orthorhombic Co2 Cu1 F8 Sr1 (010) surface (Cmmm, orthorhombic), 10.8 Å thick film / PBEsol+U (remark: doubtful: it includes the strain energy of another functional's geometry) / surface energy 0.43 J/m²
Pt2AgGa2 (P4/mbm), (100) surface, 3.7 Å film / r2SCAN meta-GGA / surface energy 1.51 J/m²
tetragonal S1 Sb4 Sc5 (100) surface (I4/mmm, tetragonal), 6.0 Å thick film / r2SCAN meta-GGA / surface energy 1.12 J/m²
ZnInGeAs3 (Cm), (010) surface, 8.2 Å film / r2SCAN meta-GGA / surface energy 0.59 J/m²
Ag8Al (I4/mmm), (100) surface, 17.1 Å film / PET-OMAD-S (machine-learned potential) / surface energy 1.23 J/m²
MgBeSe2 (Cm), (010) surface, 5.8 Å film / DFT (PBEsol) / surface energy 0.50 J/m²
tetragonal Au1 Mn1 Zn2 (100) surface (I-4m2, tetragonal), 6.0 Å thick film / HSE12s (remark: doubtful: it includes the strain energy of another functional's geometry) / surface energy 0.99 J/m²
tetragonal Ag2 Cl3 Na1 (110) surface (I4/mmm, tetragonal), 11.0 Å thick film / HSE06 hybrid DFT / surface energy 0.13 J/m²
tetragonal Ni1 Ti2 W1 (110) surface (P4/mmm, tetragonal), 8.8 Å thick film / EAM (force field) / surface energy 1.79 J/m²
CdSnZnO3 (P21/m), (010) surface, 4.4 Å film / HISS (remark: doubtful: it includes the strain energy of another functional's geometry) / surface energy 0.53 J/m²
orthorhombic La3 Ni1 Pt2 Sn2 Zn1 (010) surface (Amm2, orthorhombic), 6.5 Å thick film / MACE-MPA-0 (machine-learned potential) / surface energy 0.88 J/m²
orthorhombic Ca1 Cu2 Ga4 Y1 (110) surface (Amm2, orthorhombic), 8.9 Å thick film / r2SCAN meta-GGA / surface energy 1.31 J/m²
Pd2AuZn (Fm-3m), (110) surface, 8.8 Å film / PET-OMat-S (machine-learned potential) / surface energy 1.03 J/m²
rhombohedral Ag1 In1 Se2 (11-20) surface (R3m, rhombohedral), 6.5 Å thick film / vdW-DF-C09 (remark: doubtful: it includes the strain energy of another functional's geometry) / surface energy 0.42 J/m²
hexagonal F1 La1 S1 (11-20) surface (P-6m2, hexagonal), 8.2 Å thick film / r2SCAN meta-GGA / surface energy 0.88 J/m²
rhombohedral Fe2 Ni1 Pt1 (11-20) surface (R-3m, rhombohedral), 7.8 Å thick film / r2SCAN meta-GGA / surface energy 1.99 J/m²
zinc-blende CdSe (F-43m), (110) surface, 8.6 Å film / r2SCAN meta-GGA / surface energy 0.35 J/m²
D024 TiPt3 (0001) surface, 11.2 Å thick film / vdW-DF3-opt1 (remark: doubtful: it includes the strain energy of another functional's geometry) / surface energy 2.18 J/m²
tetragonal ordered Sr0.5Ca2.5Mg2 (110) surface (P4/mmm, tetragonal), 5.6 Å thick film / DFT (PBEsol) / surface energy 0.56 J/m²
HfZr2 (Cmcm), (001) surface, 7.6 Å film / DFT (PBEsol) / surface energy 1.81 J/m²
CsAgS3 (C2/c), (100) surface, 11.2 Å film / r2SCAN meta-GGA / surface energy 0.48 J/m²
tetragonal La2 Mg5 Y1 (110) surface (I4/mmm, tetragonal), 7.7 Å thick film / HSE06 hybrid DFT (remark: doubtful: it includes the strain energy of another functional's geometry) / surface energy 0.86 J/m²
tetragonal Ag1 Al1 La4 (110) surface (P4/mmm, tetragonal), 8.2 Å thick film / r2SCAN+rVV10 / surface energy 0.91 J/m²
BaNi2SnSb (P4/nmm), (100) surface, 6.8 Å film / r2SCAN meta-GGA / surface energy 0.81 J/m²
orthorhombic ordered Mg0.5Zn0.5O (100) surface (Pna21, orthorhombic), 11.3 Å thick film / PBEsol+D3 (remark: doubtful: it includes the strain energy of another functional's geometry) / surface energy 1.62 J/m²
monoclinic Ga2 In1 N4 Sc1 (010) surface (C2/m, monoclinic), 4.7 Å thick film / r2SCAN meta-GGA / surface energy 2.27 J/m²
monoclinic C2 Sc2 V1 (110) surface (C2/c, monoclinic), 9.1 Å thick film / MACE-MPA-0 (machine-learned potential) / surface energy 2.10 J/m²
monoclinic Br4 Cl2 Ti1 Tl2 (001) surface (C2/m, monoclinic), 11.7 Å thick film / HISS+SOC (remark: doubtful: it includes the strain energy of another functional's geometry) / surface energy 0.04 J/m²
tetragonal Fe3 Ni3 Pt1 (100) surface (I4mm, tetragonal), 6.4 Å thick film / r2SCAN meta-GGA (remark: doubtful: the cell's symmetry or starting geometry may have kept it from a lower structure) / surface energy 2.27 J/m²
tetragonal In1 Nb8 (100) surface (I4/mmm, tetragonal), 19.7 Å thick film / HSEsol (remark: doubtful: it includes the strain energy of another functional's geometry) / surface energy 2.83 J/m²
orthorhombic Bi2 Ca1 Nb1 O8 (010) surface (Cmmm, orthorhombic), 3.6 Å thick film / r2SCAN+D3(BJ)-ATM / surface energy 1.27 J/m²
tetragonal Pd3 Pt4 Sb1 (100) surface (I4/mmm, tetragonal), 7.9 Å thick film / HSE06 hybrid DFT (remark: doubtful: it includes the strain energy of another functional's geometry) / surface energy 1.55 J/m²